Simulation summary

We ran HSE on a Ca substitutional on Al neighboring a C substitutional on N in wurtzite aluminum nitride (charge -1, spin 1/2, about C3v symmetry, nucleus: Al with 3 N at 1.89 to 1.90 Å and 1 C at 1.92 Å, 1.92 Å from the atom with the most spin, mean of 3 alike) (remark: the isotropic part lacks core polarization) and found that its principal ²⁷Al hyperfine value (smallest in size) is -30.6 MHz, its principal ²⁷Al hyperfine value (middle in size) is -33.8 MHz and its principal ²⁷Al hyperfine value (largest in size) is -34.4 MHz.

When a Zn substitutional on Al neighboring a F substitutional on O in corundum (aluminum oxide) (charge +1, spin 1/2, about C1 symmetry, nucleus: Al with 6 O at 1.85 to 1.95 Å, 1.95 Å from the atom with the most spin) is calculated with HSE (remark: the isotropic part lacks core polarization), the principal ²⁷Al hyperfine value (smallest in size) is -12.7 MHz, the principal ²⁷Al hyperfine value (middle in size) is -15.5 MHz and the principal ²⁷Al hyperfine value (largest in size) is -15.7 MHz.

We ran HSE on a F substitutional on O neighboring an Al substitutional on Hf in orthorhombic hafnia (Pca21) (charge -1, spin 1/2, on the O site with 3 Hf at a mean 2.10 Å, about C1 symmetry, nucleus: Al with 5 O at 1.89 to 2.00 Å and 1 F at 1.94 Å, part of the defect, 3.94 Å from the atom with the most spin) (remark: this charge is never the stable one; the electron may be partly the host's own; the isotropic part lacks core polarization) and found that its principal ²⁷Al hyperfine value (smallest in size) is -0.83 MHz, its principal ²⁷Al hyperfine value (middle in size) is -0.87 MHz and its principal ²⁷Al hyperfine value (largest in size) is -1.89 MHz.